Computed values

PBEsol+SOC predicts that the Tb-Ru-Au compound TbRu4Au (space group No. 216) (lattice parameters set to TbMn4Au values) has a near-Fermi-level density of states (DOS, window half-width ≈ 0.2 eV) of 1.840 states/eV per atom, a largest local spin magnetic moment μ_spin of 5.876 Bohr magnetons and a maximum on-site orbital magnetic moment (absolute value) of 1.077 Bohr magnetons.